Within r2SCAN+rVV10, CaSnSb [#63] is found to have a computed bandgap energy of 0.00 eV.

Within r2SCAN, Ba2MgAg6Ga [#166] is found to have an ε2^inter(3 eV) of 5.4 and an ε2^inter(5 eV) of 3.8.

Within r2SCAN, Zr3BP [#63] is found to have an intensity reflection coefficient at 450 nm of 45 %, an intensity reflection coefficient at 550 nm of 48 %, an intensity reflection coefficient at 633 nm of 51 % and an intensity reflection coefficient at 650 nm of 51 %.

Within r2SCAN, LaYAg3 [#63] is found to have a per-atom electron population of the occupied Ag(4d) states of 9.8 and an occupied Ag 4d band center relative to the Fermi level of -5.16 eV.

RhIrCu [#186] was studied in r2SCAN, where its CIE 1976 lightness equals 87, its color coordinate a* equals 1, its b* equals 1 and its CIELAB chroma C* equals 2.

Mg2Pt3Al5 [#36] was studied in r2SCAN, where its intensity reflection coefficient at 450 nm equals 58 %, its intensity reflection coefficient at 550 nm equals 66 %, its intensity reflection coefficient at 633 nm equals 66 % and its intensity reflection coefficient at 650 nm equals 67 %.

ZnSn(SO4)3 [#161] was studied in r2SCAN, where its splitting of the top two valence bands equals 0.00 eV.

LaNi3 [#166] was studied in r2SCAN, where its La 5d contribution to N(EF) in states per eV per La atom equals 0.39, its La 4f contribution to N(EF) in states per eV per La atom equals 0.044 and its Ni 3d contribution to N(EF) in states per eV per Ni atom equals 0.99.